hydroxylated w-ZnO(0001) with a bridging OH coverage of 5.6 nm⁻², surface Zn atom (bonded to 4 O; 1.3 Å below the adsorbate-free surface's top heavy atom) beside intact adsorbed iPrOH, coverage 0.92 per nm² | r²SCAN on r²SCAN+rVV10 geometries (remark: the slab has an unscreened polarization field; at best metastable, as a reacted form is lower; a bond of the surface opens) | Q<sub>Bader</sub> of Zn (ground state) 1.29 e | Bader charge of Zn with the core hole (hole charge included) 1.86 e